| Formula | Space group | Case | Theory | Remark | Result |
|---|---|---|---|---|---|
| cubic Y2O3 | Ia-3 | Ca on Y's site next to Ge on Y's site, charge +2, spin 1, on the Y site with 6 O at a mean 2.28 Å and the Y site with 6 O at a mean 2.28 Å, about C1 symmetry, nucleus: Ge with 4 O at 1.78 to 1.80 Å, part of the defect, 2.91 Å from the atom with the most spin | PBEsol on HSE06 geometries | - | ⁷³Ge quadrupolar coupling constant 11.9 MHz; N↑ − N↓ in the atom's Voronoi cell -0.005 electrons |
| As dangling bond (backed by two Ga) with added SH near the interface of Al2O3 on As-terminated GaAs(001) | - | d = 0.7 Å into GaAs, interface 1: upper As-term. GaAs(001)/Al₂O₃ | HSE06 | one site in one model; shallow levels aren't counted; a lower structure may be missing; the passivant doesn't stay bonded at the defect; the defect moves or rebonds away from this site | q (E_VBM ≤ EF ≤ E_CBM, GaAs) 0.00 e |